Simulation summary

crystal & symmetry & case & theory & remark & result \\
\hline
LaMg6Ga2 & P4/mmm & interstitial P & r²SCAN & - & E$_{bind}$ (single P interstitial) 0.58 eV; ΔV$_{rel}$(P_i) 25.8 Å³; difference in total cell magnetic moment (with minus without one interstitial P atom) 0.00 μ_B \\
Y$_2$Ru$_2$O$_7$ & #227 & phosphorus interstitial & r²SCAN & may include the filling of a band & E$_{bind}$ (single P interstitial) 0.35 eV \\
SrMg$_8$Ga$_4$ & #139 & phosphorus interstitial & r²SCAN & with the framework broken & E$_{bind}$ (single P interstitial) 0.40 eV \\
EuNiIn5 & P4/mmm & interstitial P & r²SCAN & with the framework broken & E$_{bind}$ (single P interstitial) -0.20 eV \\
Sc$_3$C$_4$ & #128 & phosphorus interstitial & r²SCAN & with the framework broken & E$_{bind}$ (single P interstitial) -2.21 eV \\
Ba$_4$Nb$_{14}$O$_{23}$ & #65 & phosphorus interstitial & r²SCAN & - & E$_{bind}$ (single P interstitial) -3.18 eV; ΔV$_{rel}$(P_i) 23.0 Å³; difference in total cell magnetic moment (with minus without one interstitial P atom) 0.00 μ_B \\
wolframite-type ScNbO$_4$ & - & phosphorus interstitial & r²SCAN & with the framework broken & E$_{bind}$ (single P interstitial) -4.51 eV \\
Ni$_5$Pt$_7$ & #12 & phosphorus interstitial & r²SCAN & - & E$_{bind}$ (single P interstitial) -0.08 eV; ΔV$_{rel}$(P_i) 14.3 Å³; difference in total cell magnetic moment (with minus without one interstitial P atom) -2.92 μ_B \\